Calculated properties

crystal & system & theory & calculated electronic gap between occupied and empty levels [eV] \\
\hline
hexagonal-diamond germanium & point defect Au$_{\mathrm{Ge}}$, 1/48 substitution & HSE06 & 0.000 \\